First-principles data

| Formula | Space group | Case | Functional | Electron work function [eV] |
|---|---|---|---|---|
| Al5Ir6Mn | Cmmm | (001) slab, outermost layer 3 Ir, subsurface 3 Al | r2SCAN | 4.65 |
| ScFe4Al | F-43m | (100) surface, ending in half a plane of Sc over 2 Fe | r2SCAN | 3.38 |
| Ga2RhSc | Cmcm | (001) slab, outermost layer Ga, subsurface ScRh | r2SCAN | 4.41 |
| GaMnNi2 | I4/mmm | (112) slab, outermost layer GaMnNi2, subsurface GaMnNi2 | r2SCAN | 4.69 |
| P3Ti4 | I-43d | (110) slab, outermost layer half a plane of Ti, subsurface TiP | r2SCAN | 3.08 |
| Cu3SnO4 | Cm | (110) surface, ending in half a plane of Cu over O | r2SCAN | 5.69 |
| B2C2Er | P4/mbm | (001) slab, outermost layer B2C2, subsurface Er | r2SCAN | 5.53 |
| AsSc5Te5 | C2/m | (001) slab, outermost layer Te, subsurface Te and Sc | r²SCAN+rVV10 | 5.13 |
| Ga6Y | P4/nbm | (100) slab, outermost layer half a plane of YGa2, subsurface 2 Ga | r2SCAN | 4.08 |
| C2TaZr | R-3m | (10-11) slab, outermost layer Zr, subsurface C | r2SCAN | 3.01 |
| orthorhombic Co2P | - | (001) slab, outermost layer Co, subsurface P | r2SCAN | 4.72 |
| Ag3VSe2S2 | Cmm2 | (201) surface, ending in V over 2 S | r²SCAN+rVV10 | 4.91 |